DFT results

Crystal & Symmetry & Case & Method & Remark & Result \\
\hline
Ti$_{3}$Mo(110) & No. 74 & film thickness 9.0 Å & DFT-r2SCAN & doubtful: it includes the strain energy of another functional's geometry & specific surface energy 2.03 J/m2 \\
Ga$_{2}$S$_{2}$Te & No. 109 & palladium-on-gallium substitution ($\mathrm{Pd_{Ga}}$), 1/12 substitution & DFT-HSE06 & - & theoretical largest gap near E$_{F}$ 1.828 eV; theoretical E$_{gap}$ (HOMO-LUMO) 0.663 eV; total magnetic moment per cell 1 Bohr magnetons; largest local spin magnetic moment μ$_{spin}$ 0.372 Bohr magnetons \\